Computed values

crystal & space group & method & remark & result \\
\hline
orthorhombic LuMnGe2 & Cmmm, no. 65 & r2SCAN+DMFT at 600 K with a fixed double counting, paramagnetic, with an assumed rate for phonons & - & resistivity at 600 K by DMFT 232 μΩ cm; Seebeck coefficient at 600 K by DMFT -8.4 μV/K \\
PdCrO2 delafossite & - & r2SCAN+DMFT at 600 K, paramagnetic, with an assumed rate for phonons & with mostly assumed scattering & resistivity at 600 K by DMFT 68 μΩ cm; Seebeck coefficient at 600 K by DMFT 18.1 μV/K \\
HfMn3 & P3m1 & r2SCAN+DMFT at 600 K with a fixed double counting, paramagnetic, with an assumed rate for phonons & - & resistivity at 600 K by DMFT 122 μΩ cm; Seebeck coefficient at 600 K by DMFT -6 μV/K \\
tetragonal CaDy3Mn4Si4 & P4mm, no. 99 & r2SCAN+DMFT at 600 K with a fixed double counting, paramagnetic, with an assumed rate for phonons & - & resistivity at 600 K by DMFT 252 μΩ cm; Seebeck coefficient at 600 K by DMFT -5.5 μV/K \\
W6Fe6C & Fd-3m & r2SCAN+DMFT at 600 K with a fixed double counting, paramagnetic, with an assumed rate for phonons & - & resistivity at 600 K by DMFT 72 μΩ cm \\
NbMn2 Laves phase & - & r2SCAN+DMFT at 600 K with a fixed double counting, paramagnetic, with an assumed rate for phonons & - & resistivity at 600 K by DMFT 88 μΩ cm \\
FeB & Cmcm & r2SCAN+DMFT at 600 K with a fixed double counting, paramagnetic, with an assumed rate for phonons & - & resistivity at 600 K by DMFT 97 μΩ cm \\
rhombohedral ScFeCo2 & R-3m, no. 166 & r2SCAN+DMFT at 600 K with a fixed double counting, paramagnetic, with an assumed rate for phonons & - & resistivity at 600 K by DMFT 115 μΩ cm; Seebeck coefficient at 600 K by DMFT -4 μV/K \\